Calculated properties

[r2SCAN] hexagonal Sc5Sb3S in P6_3/mcm: theoretical band gap = 0.0 eV
[PBE0] Ga4Al3P2As5 in Imm2: theoretical band gap = 2.7 eV
[HSE06] InS in Pnnm, -3% uniaxial strain along [100]: theoretical band gap = 2.3 eV; vs observed: unstrained InS (β, orthorhombic, Pnnm): band gap 2.07 eV (indirect)
[r2SCAN50] orthorhombic ZrSnO4 in Pmm2: theoretical band gap = 7.5 eV
[r2SCAN] orthorhombic AgInTe2 in Pmc2_1: theoretical band gap = 0.3 eV; vs observed: AgInTe2 (chalcopyrite, I-42d): band gap 0.97 eV (300 K)
[SCAN+rVV10] monoclinic Pd2AgSn6 in C2/m: theoretical band gap = 0.0 eV
[mTASK] orthorhombic CaNiOS in Cmc2_1: theoretical band gap = 0.0 eV
[LDA] trigonal AuAgF6 in P312: theoretical band gap = 0.3 eV
[vdW-DF-C09] tetragonal Cd2PbS3 in I4/mmm: theoretical band gap = 0.0 eV
[HSE06] orthorhombic Nb3Ru5Co4 in Pmmm: theoretical band gap = 0.0 eV
[HSE06] tetragonal Ta2WGe2 in P4/mbm, +3% (001) biaxial strain, out-of-plane dimension fixed: theoretical band gap = 0.0 eV
[TPSSh] triclinic Co8P8Te5Se3 in P1, -3% (001) biaxial strain, out-of-plane dimension fixed: theoretical band gap = 1.0 eV
[HSE06] orthorhombic MgCdHgS3 in C222: theoretical band gap = 2.1 eV
[r2SCAN] Ba2SrCu3In9 in Fmm2: theoretical band gap = 0.0 eV
[HISS+SOC] cubic Rh2AgGe in Fm-3m: theoretical band gap = 0.0 eV
[MN12-SX] cubic WO3: theoretical band gap = 2.0 eV; vs observed: WO3 (P21/c): band gap 2.8 eV (n-type)